Calculated properties

* Pt3Pd (space group I4/mmm), -1.5% biaxial strain in the (001) plane: DFT-r2SCAN (remark: without LO-TO splitting) top zone-centre optical mode 201 cm⁻¹